{"formula": "MgSe2 (100) surface", "sg": "C2/m", "case": "9.2-Å-thick slab", "xc": "HISS+SOC", "calculated minimum direct band gap [eV]": 0.942}
{"formula": "ScInGa2N4", "sg": "C2/m", "case": "Si substituting for Ga, 1 in 8", "xc": "vdW-DF-C09", "remark": "doubtful: it includes the strain energy of another functional's geometry", "substitutional energy [eV]": 0.11}